K₂BeO₂ (#14) by r²SCAN -> electron density of states mass 0.48 m_e, effective density of conduction states at 300 K 8.2e+18 per cm³, distance to the next conduction band 2.05 eV, hole mass 6.1 m_e, hole density of states mass 22 m_e, effective density of valence states at 300 K 2.5e+21 per cm³
CoNi₂ (#164) by r²SCAN -> bulk modulus 220 GPa